Simulation summary

When Hg6S3Se2Te (P3m1) (on the lattice of Cd6S3Se2Te) is calculated with DFT-r2SCAN, the average nearest-neighbor distance ⟨d_NN⟩ is 2.598 Å and the mean distance between the mercury site and the 4 closest atoms is 2.635 Å.
We ran DFT-HSE06 on tetragonal In4GaP5 (I-4, No. 82) (-4.5% [100] uniaxial strain, lateral dimensions fixed) and found that its average nearest-neighbor distance ⟨d_NN⟩ is 2.425 Å, its shortest Ga nearest-neighbour distance is 2.340 Å and its maximum distance from Ga to its first-shell neighbors is 2.354 Å.
We ran DFT-r2SCAN on hexagonal TiTaInC (P6_3mc, No. 186) (in the TiVInC lattice) and found that its average nearest-neighbor distance ⟨d_NN⟩ is 2.297 Å and its mean distance between the tantalum site and the 3 closest atoms is 2.159 Å.
We ran DFT-r2SCAN on tetragonal Al3BP4 (P-4m2, No. 115) (in the Ga3BP4 lattice) and found that its average nearest-neighbor distance ⟨d_NN⟩ is 2.242 Å and its mean distance between the aluminum site and the 4 closest atoms is 2.320 Å.